| crystal | space group | system | functional | remark | result | expt. |
|---|---|---|---|---|---|---|
| GeC | P3m1, no. 156 | - | GW (G0W0@PBE) | - | calculated energy band gap 2.6 eV | - |
| CoCr2Se4 | C2/m, no. 12 | +3% (001) biaxial strain | HSE06 | - | magnetization M 1.0 μ_B/atom | - |
| LuGaB2O6 | R-3, no. 148 | +3% (0001) biaxial strain | PBEsol+D3(BJ) | - | calculated Eg (direct) 4.572 eV | - |
| AuNCO | Cmcm | at 8 GPa | M06-SX | doubtful | hole conductivity effective mass (directional harmonic mean) 0.471 mₑ | - |
| HfZr2Ni4Ge2Si2 | Immm | - | PET-OMat-S (machine-learned potential) | - | incompressibility 157 GPa | - |
| Cs2LiVI6 | P-3m1, no. 164 | +3% [0001] uniaxial strain | r2SCAN | - | unit cell dimension a 8.169 Å; lattice parameter c 7.133 Å; mass density 4.371 g/cm³; mean nearest-neighbour distance 3.075 Å; smallest first-neighbour distance of cesium 4.086 Å; d_max from Cs to its first coordination shell 4.562 Å | - |
| WV4 | I4/m | - | MVS | - | calculated energy band gap 0.0 eV | - |
| CuAu-ordered CuGaTe2 | - | - | r2SCAN | - | mass density 5.901 g/cm³; mean nearest-neighbour distance 2.585 Å; unit cell dimension a 4.259 Å; lattice parameter c 6.027 Å; average Cu-site bond length (4 nearest neighbors) 2.560 Å | CuGaTe2 (chalcopyrite, I-42d): density 5.99 g/cm³ |
| C16H10CdN4S4 | C2, no. 5 | - | SCAN+rVV10 | doubtful: it includes the strain energy of another functional's geometry | ΔEf 0.0 eV atom⁻¹ | - |
| Cd3CaO4 | Cmmm, no. 65 | - | MACE-MPA-0 (machine-learned potential) | - | ΔEf -1.7 eV atom⁻¹ | - |
| MnRh2Cu6 | C2/m, no. 12 | - | PBEsol | - | cell volume per atom 12 Å³/atom | - |
| W4Cr3ReSn4 | Amm2, no. 38 | - | r2SCAN | - | ΔEf 0.2 eV atom⁻¹ | - |
| LaLuP2 | R-3m, no. 166 | - | MACE-MPA-0 (machine-learned potential) | - | cell volume per atom 24 Å³/atom | - |
| YI3 | - | freestanding sheet | PBEsol+SOC | - | calculated Eg (direct) 1.792 eV | - |
| Zr3PtS6Se2 | P3m1, no. 156 | -1.5% (0001) biaxial strain | rev-vdW-DF2 | doubtful: the gap is so narrow that the bands may be inverted | electron band mass 0.48 mₑ | - |
| Cu2CdGeS3Te | Cm, no. 8 | - | GW (G0W0@HSE06) | - | calculated Eg (direct) 1.216 eV | - |
| Si2CN4 | Aea2, no. 41 | - | DD-RSH-CAM | - | calculated Eg (direct) 7.514 eV | - |
| La3AgN3 | P4/mmm, no. 123 | - | HSE06 | - | stiffness matrix element C33 236.6 GPa; stiffness matrix element C44 57.27 GPa; ν_VRH 0.265; isotropic aggregate VP 5.285 km s⁻¹; aggregate shear-wave velocity VS 2.987 km s⁻¹; ΘD (elastic) 374.2 K | - |
| LaRhAl4Si2 | P4/mmm, no. 123 | - | HSE06 | - | DOS near EF (about ±0.2 eV) 0.234 states/eV per atom; Hill shear modulus 52.73 GPa; VRH Young's modulus 136.1 GPa; stiffness matrix element C11 171.8 GPa; stiffness matrix element C12 77.23 GPa; stiffness matrix element C13 72.27 GPa | - |
| Hf4SnSe8Te2 | P3m1 | - | TM | - | DOS near EF (about ±0.4 eV) 0.151 states/eV per atom | - |
| lithium niobate-type MgTiO3 | - | +2% (0001) biaxial strain | HSE06 | doubtful | electron band mass 1.76 mₑ | - |
| TiMoS2Te2 | P-6m2 | - | r2SCAN+rVV10 | - | Hill shear modulus 22.41 GPa; VRH Young's modulus 56.85 GPa; stiffness matrix element C11 126.5 GPa; stiffness matrix element C12 42.65 GPa; stiffness matrix element C13 17.12 GPa; stiffness matrix element C33 37.08 GPa | - |
| RuAgF6 | R-3, no. 148 | -1.2% [0001] uniaxial strain | r2SCAN | doubtful | hole conductivity effective mass (directional harmonic mean) 1.447 mₑ | - |
| Cu2Sb-type MnAlGe | - | -2.25% (001) biaxial strain | TM | - | magnetization M 0.7 μ_B/atom | unstrained MnAlGe (Cu2Sb type, P4/nmm): saturation moment per atom 0.567 μB (spontaneous moment) |